{"compound": "monoclinic BiBa2Sb3", "space_group": "C2/m", "method": "DFT (r2SCAN)", "atomic volume [Å^3/atom]": 34.1}
{"compound": "beta-ZrSi", "space_group": "Cmcm", "system": "hafnium-on-zirconium substitution, 1-in-12 replacement", "method": "hybrid DFT (HSE06)", "N(E) within ~0.4 eV of E_F [states/eV per atom]": 0.263}
{"compound": "Ta4WC2N3", "space_group": "P3m1", "system": "neutral N vacancy (site 1 of 3), 40-atom cell, from the pure elements", "method": "DFT (PBEsol)", "E_form [eV]": 4.41}
{"compound": "Pb3O4", "space_group": "Pbam", "system": "(100) surface, 6.8 Å film", "method": "DFT (r2SCAN)", "surface energy γ [J/m2]": 0.32}
{"compound": "trigonal Si2Te3", "space_group": "P-31m", "method": "LAK", "remark": "doubtful: it includes the strain energy of another functional's geometry", "E_f [eV/atom]": 0.14, "expt.": "Si2Te3 (P-31c): formation enthalpy -18.3 kcal/mol (mass spectrometry of vapour)"}
{"compound": "orthorhombic ZrCaO3(0 1 0) surface", "space_group": "Cmcm", "system": "5.2 Å thick film", "method": "hybrid DFT (HSE06)", "electron affinity χ [eV]": 1.24}
{"compound": "trigonal Ga3RuSc3Ge2", "space_group": "P31m", "system": "lutetium-on-scandium substitution, 1-in-9 replacement", "method": "OFR2", "N(E) within ~0.4 eV of E_F [states/eV per atom]": 0.289}
{"compound": "orthorhombic AlGa2Ca(0 0 1) surface", "space_group": "Pnma", "system": "11.2 Å thick film", "method": "DFT (r2SCAN)", "surface energy γ [J/m2]": 0.92}
{"compound": "cubic Co4ZnMgS8", "space_group": "F-43m", "system": "neutral copper interstitial, 28-atom host supercell", "method": "r2SCAN+rVV10", "computed largest gap near E_F [eV]": 0.551, "computed E_LUMO − E_HOMO [eV]": 0.000}
{"compound": "triclinic SnWTe4", "space_group": "P1", "method": "optB88-vdW", "atomic volume [Å^3/atom]": 30.7}
{"compound": "Rb4Hg2O", "space_group": "C2/m", "system": "(110) surface, 4.1 Å film", "method": "hybrid DFT (HSE06)", "N(E) within ~0.2 eV of E_F [states/eV per atom]": 0.555}
{"compound": "Li4Bi4Se3S", "space_group": "Cm", "method": "hybrid DFT (HSE06)", "remark": "doubtful: it includes the strain energy of another functional's geometry", "ΔH_mix relative to LiBiS (P21/m) and LiBiSe (P21/m) [meV atom⁻¹]": 0.644}
{"compound": "tetragonal HfMg14Ca", "space_group": "P4/mmm", "system": "neutral vacancy on the magnesium sublattice (site 5 of 5), 32-atom host supercell", "method": "LAK", "N(E) within ~0.4 eV of E_F [states/eV per atom]": 0.516}
{"compound": "tetragonal CrMoW(1 0 0) surface", "space_group": "P4/nmm", "system": "9.1 Å thick film", "method": "DFT (PBEsol)", "N(E) within ~0.2 eV of E_F [states/eV per atom]": 0.955}
{"compound": "triclinic CdRbGeAs2(0 0 1) surface", "space_group": "P-1", "system": "12.2 Å thick film", "method": "HISS", "remark": "doubtful: it includes the strain energy of another functional's geometry", "surface energy γ [J/m2]": 0.57}
{"compound": "trigonal Al5InSb6", "space_group": "P3m1", "system": "neutral interstitial aluminum, supercell size: 48 atoms, reference: pure elements", "method": "PET-OMat-S (machine-learned potential)", "E_form [eV]": 1.79}
{"compound": "hexagonal Ti5Zr(10-10) surface", "space_group": "P-62m", "system": "4.4 Å thick film", "method": "BEEF-vdW", "N(E) within ~0.2 eV of E_F [states/eV per atom]": 2.022}
{"compound": "rhombohedral Ga2MgO4", "space_group": "R3m", "method": "GW (G0W0 from HSE06)", "computed E_gap [eV]": 5.38}
{"compound": "CuAl2AsSe2", "space_group": "I-4m2", "system": "Br substituting for Se, 1 in 10", "method": "hybrid DFT (HSE06)", "computed largest gap near E_F [eV]": 1.741, "computed E_LUMO − E_HOMO [eV]": 0.000}
{"compound": "tetragonal PdTa2(1 0 0) surface", "space_group": "P4/nmm", "system": "8.2 Å thick film", "method": "hybrid DFT (HSE06)", "computed E_gap [eV]": 0.00}
{"compound": "monoclinic AlGa2Sr2(0 1 0) surface", "space_group": "C2/m", "system": "9.2 Å thick film", "method": "DFT (PBEsol)", "mean nearest-neighbour distance [Å]": 2.866, "slab thickness d between the centres of the outermost atoms [Å]": 7.133, "minimum nearest-neighbour distance [Å]": 2.488}
{"compound": "PdGaAl", "space_group": "I4mm", "system": "(100) surface, 6.7 Å film", "method": "hybrid DFT (HSE06)", "vacuum work function [eV]": 4.66}
{"compound": "tetragonal SnTi8", "space_group": "I4/mmm", "system": "neutral antisite tin on the titanium sublattice (next to 2 Sn and 10 Ti), 27-atom host supercell", "method": "DFT-LDA", "N(E) within ~0.4 eV of E_F [states/eV per atom]": 1.288}
{"compound": "orthorhombic AgPd2Ca2", "space_group": "Immm", "method": "r2SCAN+SOC", "remark": "doubtful: it includes the strain energy of another functional's geometry", "E_f [eV/atom]": -0.61}